{"formula": "ordered In₀.₅Ga₀.₅S₀.₅Se₀.₅", "case": "free-standing 2D crystal, strained +3% along both in-plane axes", "xc": "HSE06", "remark": "doubtful", "EA [eV]": 4.29}
{"formula": "YTeI", "case": "free-standing 2D crystal", "xc": "PBEsol", "remark": "doubtful", "EA [eV]": 4.30}
{"formula": "gallium(II) sulfide (GaS)", "case": "free-standing 2D crystal, constrained to the GaSe lattice", "xc": "PBEsol", "EA [eV]": 4.47}
{"formula": "HfPtSe₃Te", "case": "free-standing 2D crystal, strained +1.6% along both in-plane axes", "xc": "PBEsol", "remark": "doubtful", "EA [eV]": 4.59}
{"formula": "ordered Hf₀.₅Zr₀.₅Se₂", "case": "free-standing 2D crystal", "xc": "r2SCAN", "EA [eV]": 5.08}
{"formula": "germanium selenide (GeSe)", "case": "free-standing 2D crystal, strained -1% along both in-plane axes", "xc": "PBE+D3", "remark": "doubtful", "EA [eV]": 2.97}
{"formula": "Cd₂PCl", "case": "free-standing 2D crystal, uniaxially strained in-plane by +0.8%, normal to a shortest lattice vector", "xc": "HSEsol", "remark": "doubtful", "EA [eV]": 4.37}
{"formula": "indium monotelluride (InTe)", "case": "free-standing 2D crystal", "xc": "PBEsol", "EA [eV]": 3.81}
{"formula": "ordered W₀.₅Mo₀.₅S₂", "case": "free-standing 2D crystal, strained +2% along both in-plane axes", "xc": "PBE", "EA [eV]": 4.44}
{"formula": "BiSbSeTe₂", "case": "free-standing 2D crystal", "xc": "HSE06@PBE", "remark": "doubtful", "EA [eV]": 4.36}
{"formula": "caesium oxide (Cs₂O)", "case": "free-standing 2D crystal", "xc": "HSE06", "EA [eV]": 0.86}
{"formula": "zirconium disulfide (ZrS₂)", "case": "free-standing 2D crystal", "xc": "PBE0@PBE", "EA [eV]": 4.48}
{"formula": "BiSbTe₃", "case": "free-standing 2D crystal, strained +1.5% along both in-plane axes", "xc": "PBEsol", "EA [eV]": 4.62}
{"formula": "PtZrSSe3", "case": "sheet, +0.75% biaxial strain in its plane", "xc": "HSE06@PBE", "remark": "doubtful", "EA [eV]": 4.62}
{"formula": "WSeTe", "case": "sheet", "xc": "PBEsol", "remark": "doubtful", "EA [eV]": 3.87}
{"formula": "SnSSe", "case": "free-standing 2D crystal, strained +1.2% along both in-plane axes", "xc": "HSE06@PBE", "remark": "doubtful", "EA [eV]": 4.86}
{"formula": "BiSb₃Se₃Te₃", "case": "free-standing 2D crystal", "xc": "PBEsol", "EA [eV]": 4.64}
{"formula": "Ga4SeS3", "case": "sheet, +0.8% uniaxial strain in its plane, at right angles to a shortest lattice vector", "xc": "PBEsol", "remark": "doubtful", "EA [eV]": 3.85}
{"formula": "GeTaVS₆", "case": "free-standing 2D crystal, uniaxially strained in-plane by +6%, normal to a shortest lattice vector", "xc": "SCAN", "EA [eV]": 5.55}
{"formula": "gallium selenide (GaSe)", "case": "free-standing 2D crystal", "xc": "revPBE", "EA [eV]": 3.45}